We ran PBEsol on HSE06 geometries on Si on Ga's site next to a vacancy of Ga in zinc-blende GaP [F-43m] (charge -1, spin 1/2, about C1 symmetry, nucleus: P with 3 Ga at 2.31 to 2.33 Å, 3.63 Å from the atom with the most spin) (remark: rough, as it's sensitive to the k-mesh; the isotropic part lacks core polarization; in a test radical the isotropic part was over 25% off the all-electron value) and found that its ³¹P Fermi contact hyperfine constant is 11.3 MHz and its axial hyperfine parameter b of phosphorus-31 (with A∥ = a + 2b) is 5.13 MHz.